Computed values

Calculations on the gas-phase dissociative ionization e⁻ + SiCl2(PMe3) → SiCl(PMe3) + Cl⁺ + 2 e⁻ with ωB97M-V//ωB97X-D3(BJ) (remark: not checked against measurements) yield a thermochemical threshold energy at 0 K of 17.31 eV. Calculations on the gas-phase dissociative electron attachment e⁻ + HfF4(thf) → HfF3(thf)⁻ + F (thf: tetrahydrofuran) with B2GP-PLYP-D3(BJ)//ωB97X-D3(BJ) (remark: not checked against measurements) yield a thermochemical threshold energy at 0 K of 6.48 eV. Calculations on the gas-phase dissociative ionization e⁻ + Sb(NMe2)2 → Sb(NMe2)⁺ + NMe2 + 2 e⁻ with CCSD(T)//ωB97X-D3(BJ) (remark: not checked against measurements) yield a thermochemical threshold energy at 0 K of 8.89 eV. Calculations on the gas-phase dissociative ionization e⁻ + InBr3(py) → InBr2(py)⁺ + Br + 2 e⁻ (py: pyridine) with r2SCAN-D4//ωB97X-D3(BJ) (remark: not checked against measurements) yield a thermochemical threshold energy at 0 K of 9.85 eV. With PBE0-D3(BJ)//ωB97X-D3(BJ), we obtain for electron-impact cracking of InH(NH3) gas to InH⁺ + NH3 + 2e⁻ (remark: not checked against measurements) a thermochemical threshold energy at 0 K of 8.31 eV. With ωB97M-V//ωB97X-D3(BJ), we obtain for the gas-phase dissociative electron attachment e⁻ + MoH2F → MoH2 + F⁻ (remark: not checked against measurements) a thermochemical threshold energy at 0 K of 1.90 eV. With B2GP-PLYP-D3(BJ)//ωB97X-D3(BJ), we obtain for the gas-phase dissociative electron attachment e⁻ + Rh(C5Me5)(cod) → Rh(C5Me5)⁻ + cod (cod: 1,5-cyclooctadiene) (remark: not checked against measurements) a thermochemical threshold energy at 0 K of 3.88 eV. With r2SCAN-D4//ωB97X-D3(BJ), we obtain for the gas-phase ion-pair formation e⁻ + AsH2(SiMe3) → AsH2⁻ + SiMe3⁺ + e⁻ (remark: not checked against measurements) a thermochemical threshold energy at 0 K of 7.93 eV.